When Ni12P5 (P-1, #2) is calculated with mBEEF, the density of states within about 0.4 eV of the Fermi level is 0.535 states/eV per atom. When a substitutional tin impurity at the indium site in Sr2Pt4Zn3In (P-4m2, #115) (on 1 of 4 sublattice sites) is calculated with r2SCAN+D3(BJ)-ATM, the density of states within about 0.4 eV of the Fermi level is 0.340 states/eV per atom.